WMoGeSi₃ in P4mm, neutral antisite Si on the Ge sublattice (Si_Ge), supercell size: 24 atoms, reference: pure elements; DFT (LDA); formation enthalpy: -0.60 eV
In₂GaAlO₆ in P6̄m2, neutral antisite Ga on the In sublattice (Ga_In), supercell size: 30 atoms, reference: pure elements; DFT (PBEsol); formation enthalpy: -0.43 eV
Ta₂TiC₃ in P3̄m1; PET-MAD-S 1.6 (machine-learned potential); volume: 10.8 Å³ per atom
hexagonal niobium disilicide, (0001) face, 8.8 Å thick film; DFT (PBEsol); near-Fermi-level density of states (DOS, window half-width ≈ 0.2 eV): 0.779 states/eV per atom
Sn₂STe₂Se in P2/m; PBE+D3(BJ); E_form: -0.25 eV per atom
Ni₃Sn₂Sb₂ in C2/m, (001) face, 15.3 Å thick film; DFT (r2SCAN) (remark: doubtful: it includes the strain energy of another functional's geometry); E_surf: 0.72 J/m^2
antimony selenide in Pnma; rSCAN (remark: doubtful: the k-points may have missed a band edge, or a crossing of bands); average electron effective mass: 0.54 m_e; vs experiment: electron mass 2.2 m_e
Hf₂SSe₃ in Pm, ultrathin sheet, 2 ML; r2SCAN+D3(BJ); average electron effective mass: 0.39 m_e
Al2PAs in P-3m1, Be substituting for Al (site 2 of 5), 1 in 24; DFT (PBE); energy of substitution: 1.21 eV
Co₃Ir in P6₃/mmc; DFT (PBE); net spin moment: 1.24 Bohr magnetons per atom
Nb3W2C2N3 in P3m1; revPBE; near-Fermi-level density of states (DOS, window half-width ≈ 0.4 eV): 0.166 states/eV per atom
SnGe2N4 in I-42d; DFT (r2SCAN); Voigt–Reuss–Hill shear modulus: 80.42 GPa; Young's modulus (Voigt–Reuss–Hill average): 207.2 GPa; largest normal-mode wavenumber at the simulation cell's Brillouin-zone center: 831.9 cm⁻¹; Poisson's ratio (Voigt–Reuss–Hill average): 0.288; HV (empirical estimate): 12.14 GPa; longitudinal sound speed in the polycrystalline material: 6.646 km s⁻¹
fluorite-type cobalt disilicide, Ni substitutional on Co (Ni_Co), 1-in-8 replacement; DFT (PBE); energy of substitution: 0.07 eV
In₂Ga₃PAs₄ in I4̄m2, (100) face, 4.1 Å thick film; PBE+D3(BJ); valence band maximum below the vacuum level: 5.10 eV
rock-salt InN in Fm-3m, (110) surface, 11.5 Å film; DFT (r2SCAN); E_surf: 1.83 J/m^2
Cd₂ZnSeTe₂ in P3m1; HSE06@PBE; computed smallest direct gap: 1.144 eV